Calculated properties

Task: estimate the DFT (r2SCAN) result for substitutional S on the O site (S_O) in FeK₃O₂ (P4₁2₁2) (1 in every 8 substituted).
Answer: net spin magnetisation per cell 12 Bohr magnetons and largest on-site spin moment 2.564 Bohr magnetons

Q: What does DFT-PBEsol give for a neutral vacant Li site (Va_Li) in Mn₂GaLiO₆ (R3) (calculated in a cell of 40 atoms)?
A: The net spin magnetisation per cell is 23 Bohr magnetons and the largest on-site spin moment is 2.525 Bohr magnetons.

Task: estimate the DFT-PBEsol result for substitutional Co on the Li site (Co_Li) in ilmenite NbLiO₃ (25% Co doping).
Answer: net spin magnetisation per cell 2 Bohr magnetons and largest on-site spin moment 1.929 Bohr magnetons

Task: estimate the DFT (r2SCAN) result for substitutional B on the Si site (B_Si) (site 1 of 2) in y-Y₂Si₂O₇ (1 in every 8 substituted).
Answer: net spin magnetisation per cell 1 Bohr magnetons and largest on-site spin moment 0.376 Bohr magnetons

Q: What does DFT (r2SCAN) give for substitutional W on the Hf site (W_Hf) in HfTe₅ (Cmcm) (1 in every 6 substituted) (remark: doubtful: the moment doesn't fit the electron count, so bands are partly filled on this k-mesh)?
A: The net spin magnetisation per cell is 1.25 Bohr magnetons and the largest on-site spin moment is 0.835 Bohr magnetons.

Q: What does hybrid DFT (HSE06) give for substitutional Sn on the Al site (Sn_Al) (site 5 of 8) in ordered AlP₀.₅As₀.₅ (P3m1) (1 in every 32 substituted) (remark: doubtful)?
A: The net spin magnetisation per cell is 0.500 Bohr magnetons and the largest on-site spin moment is 0.093 Bohr magnetons.

Task: estimate the DFT-PBEsol result for Cs substituting for Ba in BaCu2O2 (I41/amd) (1 in 6) (remark: doubtful).
Answer: net spin magnetisation per cell 0.062 Bohr magnetons and largest on-site spin moment 0.008 Bohr magnetons

Q: What does DFT (LDA) give for neutral antisite Cu on the S sublattice (Cu_S) in ZnCu₂GeS₂Se₂ (Fmm2) (calculated in a cell of 40 atoms) (remark: doubtful)?
A: The net spin magnetisation per cell is 0.000 Bohr magnetons and the largest on-site spin moment is 0.000 Bohr magnetons.

Task: estimate the DFT (LDA) result for substitutional Sb on the Se site (Sb_Se) (next to 5 Ba and 1 Ca) in ordered Ba₀.₇₅Ca₀.₂₅Se (Cmmm) (1 in every 16 substituted) (remark: doubtful: the moment doesn't fit the electron count, so bands are partly filled on this k-mesh).
Answer: net spin magnetisation per cell 0.630 Bohr magnetons and largest on-site spin moment 0.169 Bohr magnetons

Q: What does DFT (r2SCAN) give for Se substituting for I in H6AlO4I (C2/c) (1 in 4)?
A: The net spin magnetisation per cell is 1 Bohr magnetons and the largest on-site spin moment is 0.540 Bohr magnetons.

Q: What does DFT (r2SCAN) give for a neutral vacant P site (Va_P) (next to 1 Al and 3 Ga) in Al₂Ga₂NP₃ (R3m) (calculated in a cell of 32 atoms) (remark: doubtful)?
A: The net spin magnetisation per cell is 0.250 Bohr magnetons and the largest on-site spin moment is 0.028 Bohr magnetons.

Q: What does DFT (LDA) give for S substituting for Cl in CsICl6 (R-3m) (1 in 24)?
A: The net spin magnetisation per cell is 1 Bohr magnetons and the largest on-site spin moment is 0.887 Bohr magnetons.